Computed values

## Hf3Ru4In (Im-3m)
DFT-r2SCAN results
density: 13.19 g/cm³
energy above competing phases: 5 meV/atom
cohesive energy: 6.54 eV/atom
states at Fermi level: 0.34 per eV per atom

## CaRhBi (Pnma), nonmagnetic calculation
DFT-r2SCAN results
density: 8.39 g/cm³
cohesive energy: 3.91 eV/atom
states at Fermi level: 0.467 per eV per atom

## Sc2CuAl (P4/mmm)
r²SCAN+rVV10 results
density: 4.14 g/cm³
cohesive energy: 4.45 eV/atom
states at Fermi level: 0.623 per eV per atom

## La3PbO (Pm-3m)
r²SCAN+rVV10 results
density: 8.23 g/cm³
energy above competing phases: -5 meV/atom
cohesive energy: 5.39 eV/atom
states at Fermi level: 0.90 per eV per atom

## KBaVO4 (Pnma)
DFT-r2SCAN results
density: 4.07 g/cm³
energy above competing phases: -27 meV/atom
cohesive energy: 5.58 eV/atom

## chalcopyrite BeSnAs2 (I-42d)
r²SCAN+rVV10 results
density: 5.24 g/cm³
energy above competing phases: -77 meV/atom
cohesive energy: 3.62 eV/atom

## La4Ni3Rh (Pmm2)
DFT-r2SCAN results
density: 7.54 g/cm³
energy above competing phases: 6 meV/atom
cohesive energy: 4.79 eV/atom
states at Fermi level: 0.70 per eV per atom

## Mg7Hg8SnSi16As32 (I-4)
r²SCANh results
density: 5.18 g/cm³
energy above competing phases: 39 meV/atom

## Tm3RhGe2 (Pnma)
DFT-r2SCAN results
density: 9.56 g/cm³
energy above competing phases: 26 meV/atom
states at Fermi level: 0.37 per eV per atom

## LaCuW2O8 (P-1)
DFT-r2SCAN results
density: 7.10 g/cm³
energy above competing phases: 13 meV/atom
cohesive energy: 6.34 eV/atom

## Cu3TiS4 (I-42m)
r²SCAN+rVV10 results
density: 4.19 g/cm³
energy above competing phases: 38 meV/atom
cohesive energy: 4.43 eV/atom
states at Fermi level: 0.76 per eV per atom

## Ca7Ni12MoO32 (P1)
r²SCAN+U results
density: 4.60 g/cm³
energy above competing phases: 81 meV/atom

## W23Rh48Ge (Pm)
DFT-r2SCAN results
density: 14.94 g/cm³
energy above competing phases: 13 meV/atom
cohesive energy: 6.49 eV/atom
states at Fermi level: 0.40 per eV per atom

## K3AsSe3 (P2_13)
r²SCAN+rVV10 results
density: 3.19 g/cm³
energy above competing phases: -49 meV/atom
cohesive energy: 3.06 eV/atom

## ZnBe2S3 (Cc)
r²SCAN+rVV10 results
density: 3.13 g/cm³
energy above competing phases: 15 meV/atom
cohesive energy: 4.25 eV/atom

## Fe2CoPdPt4 (P4mm)
DFT-r2SCAN results
density: 15.61 g/cm³
energy above competing phases: 37 meV/atom
cohesive energy: 5.35 eV/atom
states at Fermi level: 0.74 per eV per atom

## Ba3InN (Pm-3m), nonmagnetic calculation
DFT-r2SCAN results
density: 5.17 g/cm³
cohesive energy: 3.16 eV/atom
states at Fermi level: 1.309 per eV per atom

## KU3O9 (P6/mmm)
DFT-r2SCAN results
density: 6.38 g/cm³
energy above competing phases: 38 meV/atom
cohesive energy: 6.51 eV/atom
states at Fermi level: 0.95 per eV per atom

## AgCuCdSiSe4 (I-4)
r²SCAN+rVV10 results
density: 5.52 g/cm³
energy above competing phases: 7 meV/atom
cohesive energy: 3.47 eV/atom

## Hf2TaSi2 (P4/mbm)
DFT-r2SCAN results
density: 11.54 g/cm³
energy above competing phases: -27 meV/atom
cohesive energy: 6.84 eV/atom
states at Fermi level: 0.31 per eV per atom

## wolframite-type GaTaO4
DFT-r2SCAN results
density: 8.22 g/cm³
energy above competing phases: -15 meV/atom
cohesive energy: 6.38 eV/atom

## Li5AlSi2O8 (C2)
DFT-r2SCAN results
density: 2.52 g/cm³
energy above competing phases: 18 meV/atom
cohesive energy: 5.49 eV/atom

## SiF4 (I-43m)
r²SCAN+rVV10 results
density: 2.40 g/cm³
energy above competing phases: -3327 meV/atom
cohesive energy: 5.07 eV/atom
experiment: density 2.18 g/cm³

## Cu2HgAlS4 (I-42m)
r²SCAN+rVV10 results
density: 5.13 g/cm³
energy above competing phases: 31 meV/atom
cohesive energy: 3.72 eV/atom
states at Fermi level: 0.73 per eV per atom

## Ca5Rh2Hg (I4/mcm)
DFT-r2SCAN results
density: 4.67 g/cm³
energy above competing phases: -5 meV/atom
cohesive energy: 3.14 eV/atom
states at Fermi level: 0.55 per eV per atom

## LiSrBi (Pnma)
DFT-r2SCAN results
density: 5.79 g/cm³
energy above competing phases: -77 meV/atom
cohesive energy: 2.89 eV/atom

## CaMg3Al8 (P3m1)
DFT-r2SCAN results
density: 2.40 g/cm³
energy above competing phases: 6 meV/atom
cohesive energy: 3.10 eV/atom
states at Fermi level: 0.38 per eV per atom

## Nb6PtCu (Pm-3)
DFT-PBEsol results
density: 10.22 g/cm³
energy above competing phases: 37 meV/atom
states at Fermi level: 1.22 per eV per atom

## Sr8Al7 (P2_13)
DFT-r2SCAN results
density: 2.85 g/cm³
energy above competing phases: -10 meV/atom
cohesive energy: 2.88 eV/atom
states at Fermi level: 0.18 per eV per atom

## Li24PbMn3Cl32 (I4/mmm)
r²SCAN+U results
density: 2.49 g/cm³
energy above competing phases: 20 meV/atom

## Sc2Pt5Ga (Cmmm)
DFT-r2SCAN results
density: 14.87 g/cm³
energy above competing phases: -5 meV/atom
cohesive energy: 6.02 eV/atom
states at Fermi level: 0.40 per eV per atom

## Ga8TiGe3Br32 (C2/m)
rev-vdW-DF2 results
density: 4.00 g/cm³
energy above competing phases: 30 meV/atom